Crystal & Space group & Theory & Result \\
\hline
K2Na2Cu4TeSe3 & Cm & GGA-PBEsol & G_VRH 22.66 GPa; Young's modulus (Voigt–Reuss–Hill average) 57.06 GPa; max. Γ phonon freq. (computed cell) 237.9 cm⁻¹; excess enthalpy over a mechanical mixture of P-3m1 KNaCu2Te2 and P-3m1 KNaCu2Se2 10.67 meV per atom; Poisson's ratio (Voigt–Reuss–Hill average) 0.259; longitudinal sound velocity v_l (polycrystalline) 3.913 km/s \\
Co5Ga & Cmmm & MACE-MPA-0 (machine-learned potential) & G_VRH 79.21 GPa; Young's modulus (Voigt–Reuss–Hill average) 206.8 GPa; Poisson's ratio (Voigt–Reuss–Hill average) 0.305; longitudinal sound velocity v_l (polycrystalline) 5.657 km/s; aggregate shear-wave velocity V_S 2.994 km/s; θ_D from the mean sound velocity 442.6 K \\
Ba2SrMg6N6 & P-31m & PET-OMat-S+D3(BJ) (machine-learned potential) & G_VRH 68.61 GPa; Young's modulus (Voigt–Reuss–Hill average) 166.2 GPa; max. Γ phonon freq. (computed cell) 491.8 cm⁻¹; excess enthalpy over a mechanical mixture of P-3m1 SrMg2N2 and P-3m1 BaMg2N2 11.91 meV per atom; Poisson's ratio (Voigt–Reuss–Hill average) 0.211; longitudinal sound velocity v_l (polycrystalline) 6.605 km/s \\
Cs2CdZrO4 & I-4 & GGA-PBEsol & G_VRH 11.74 GPa; Young's modulus (Voigt–Reuss–Hill average) 32.19 GPa; C11 83.92 GPa; C12 31.70 GPa; C13 38.63 GPa \\